{"compound": "GeTiO3", "system": "Li substituting for Ge in a sheet, 1 in 6", "method": "DFT (PBEsol)", "remark": "doubtful", "EA [eV]": 4.9}
{"compound": "W2MoS3Se3", "space_group": "Cm", "system": "sheet, 2 monolayers", "method": "PBE+D3(BJ)", "remark": "doubtful", "EA [eV]": 3.6}
{"compound": "(001)-oriented InI surface", "space_group": "Cmcm", "system": "14.1 Å slab", "method": "SCAN", "EA [eV]": 3.5}
{"compound": "(010)-oriented Si2N2O surface", "space_group": "Cmc21", "system": "11.1 Å slab", "method": "HSE06@PBE", "EA [eV]": 2.8}
{"compound": "C", "space_group": "R-3m", "system": "sheet, 5 monolayers", "experiment": "C (graphene, P6/mmm): electron affinity 4.6 eV (monolayer)", "method": "rev-vdW-DF2", "EA [eV]": 4.5}
{"compound": "ZnTe", "space_group": "F-43m", "system": "(110) surface, 19.7 Å film", "experiment": "ZnTe (F-43m): electron affinity 3.5 eV (300 K)", "method": "DFT (PBEsol)", "EA [eV]": 3.8}
{"compound": "galena (PbS)", "system": "(001) face, 11.8 Å slab", "experiment": "PbS (Fm-3m): electron affinity 4.6 eV (300 K)", "method": "PW91", "EA [eV]": 3.2}
{"compound": "(010)-oriented AlNbO4 surface", "space_group": "Pbcn", "system": "16.9 Å slab", "method": "DFT (PBEsol)", "EA [eV]": 4.1}
{"compound": "(11-20)-oriented LiGaAsI surface", "space_group": "R3m", "system": "10.4 Å slab", "method": "r2SCAN meta-GGA", "EA [eV]": 3.9}
{"compound": "(010)-oriented LiC surface", "space_group": "Immm", "system": "16.9 Å slab", "method": "DFT (PBEsol)", "EA [eV]": 3.6}
{"compound": "(100)-oriented ordered YSc0.5In0.5N2 surface", "space_group": "I-4m2", "system": "4.8 Å slab", "method": "PBE0+D3(BJ)", "EA [eV]": 1.7}
{"compound": "SrCaBr4", "space_group": "R-3m", "system": "(11-20) surface, 5.2 Å film", "method": "HSE06@PBE", "EA [eV]": 2.0}
{"compound": "(110)-oriented CaSeO3 surface", "space_group": "Pnma", "system": "5.2 Å slab", "method": "HSE06@PBE", "EA [eV]": 1.4}
{"compound": "1T-SnSe2", "system": "sheet, 2 monolayers", "experiment": "SnSe2 (P-3m1): electron affinity 5.18 eV (n-type)", "method": "HSE06@PBE", "EA [eV]": 5.1}
{"compound": "(0001)-oriented 4H-Ge surface", "space_group": "P63/mmc", "system": "H-passivated thin film, t = 20.0 Å", "method": "HSEsol", "EA [eV]": 4.1}
{"compound": "(11-20)-oriented Al3NPAs surface", "space_group": "P3m1", "system": "7.3 Å slab", "method": "DFT (PBEsol)", "EA [eV]": 4.1}
{"compound": "(11-20)-oriented ordered MgS0.5Se0.5 surface", "space_group": "R-3m", "system": "9.4 Å slab", "method": "DFT-LDA", "EA [eV]": 3.9}
{"compound": "(100)-oriented Si4C surface", "space_group": "I-4m2", "system": "3.5 Å slab", "method": "DFT-LDA", "EA [eV]": 4.6}
{"compound": "(010)-oriented ordered Zr0.5Ti0.5O2 surface", "space_group": "P21212", "system": "7.7 Å slab", "method": "DFT (PBE)", "EA [eV]": 3.8}
{"compound": "ordered BiBr0.5I2.5", "system": "sheet", "method": "HSE06@PBE", "remark": "doubtful", "EA [eV]": 3.7}
{"compound": "(010)-oriented InGaAlP3 surface", "space_group": "Cm", "system": "6.0 Å slab", "method": "WC", "EA [eV]": 4.7}
{"compound": "(110)-oriented anatase-type ZrO2 surface", "space_group": "I41/amd", "system": "7.1 Å slab", "experiment": "ZrO2 (phase not stated): electron affinity 2.07 eV", "method": "DFT (PBE)", "EA [eV]": 2.7}
{"compound": "Hg3SeTe2", "space_group": "P3m1", "system": "(11-20) surface, 9.1 Å film", "method": "DFT-LDA", "EA [eV]": 4.7}
{"compound": "(100)-oriented barite-type BaSeO4 surface", "system": "13.7 Å slab", "method": "vdW-DF2", "EA [eV]": 2.4}
{"compound": "BiSbTe3", "space_group": "C2/m", "system": "sheet, 2 layers", "method": "PBE+D3(BJ)", "EA [eV]": 4.3}
{"compound": "Al2TeSe", "space_group": "R3m", "system": "sheet, 2 layers", "method": "HSE06 hybrid DFT", "EA [eV]": 3.7}
{"compound": "ordered InTe0.5Se0.5", "space_group": "R3m", "system": "sheet, 3 monolayers", "method": "PW91", "remark": "doubtful", "EA [eV]": 4.4}
{"compound": "GaPO4", "space_group": "I-4", "system": "(100) surface, 9.9 Å film", "method": "DFT (PBE)", "EA [eV]": 5.1}
{"compound": "(010)-oriented In3AlGa2P3As3 surface", "space_group": "Cm", "system": "18.3 Å slab", "method": "PBEsol+D3", "EA [eV]": 4.0}
{"compound": "(11-20)-oriented KSrCO3F surface", "space_group": "P-6m2", "system": "5.2 Å slab", "method": "r2SCAN meta-GGA", "EA [eV]": 1.3}
{"compound": "In2Al2PAs3", "space_group": "Cm", "system": "(010) surface, 4.1 Å film", "method": "DFT-LDA", "EA [eV]": 3.9}
{"compound": "MgO", "space_group": "Fm-3m", "system": "(001) surface, 8.3 Å film", "experiment": "MgO (rocksalt, Fm-3m): electron affinity 0.85 eV (300 K)", "method": "r2SCAN meta-GGA", "EA [eV]": 1.2}